First-principles data

| Crystal | Space group | System | Functional | Result |
|---|---|---|---|---|
| BaNi2Al9 | P6/mmm | Ag substituting for Ni, 1 in 4 | MACE-MPA-0 (machine-learned potential) | substitution energy 2.46 eV |
| Ti₄VPd₃ | P4/mmm | neutral palladium-site vacancy (site 2 of 2), 32-atom cell | DFT-PBEsol | density of states within about 0.4 eV of the Fermi level 1.179 states/eV per atom; spin polarisation near the Fermi level 0.07 % |